Computed values

compound & case & method & remark & harmonic vibrational wavenumber ν̃ [1/cm] \\
\hline
α-cristobalite SiO2(101) with 4.9 single silanols per nm² & gain peak (mostly the antisymmetric C-H stretch of CH3 bonded to N) in the infrared difference spectrum (after less before, reacting groups only, field normal to the surface, 20 cm-1 line width) of the step Mg-O-H* + Hf(NMe2)4 → Mg-O-Hf(NMe2)3* + HNMe2 (earlier: MgCp2 binds at O-H and loses Cp as CpH, then H2O replaces the grafted group's Cp with OH, releasing CpH), 1.6 nm² cell & r2SCAN+rVV10 & such values missed their lab check in r2SCAN+rVV10; other bonds also changed, which the equation doesn't show; the product may have lower forms & 2983 \\